Calculated properties

## a C dangling bond (backed by three Si) with added Cl near the interface of Al2O3 on 4H-SiC(0001), 1.0 Å into the 4H-SiC from interface 2, the C face, (000-1), of 4H-SiC against Al2O3
HSE06 hybrid DFT results
remark: one site in one model; this method missed its lab check
C-13 A_iso for the atom with the most unpaired spin in the -1 charge state: 89.5 MHz

## oxygen interstitial (O_i) in the vicinity of the SiO2–4H-SiC(11-20) interface, in a-SiO2, 0.4 Å from interface 2, nearest neighbours 1 C + 2 Si (q = 0) and 2 Si (q = -2)
HSE06 hybrid DFT results
remark: one site in one model; its rebonding leaves an atom further out short of a bond; its depth differs with its charge; this method missed its lab check
C-13 A_iso for the atom with the most unpaired spin in the -1 charge state: 95.6 MHz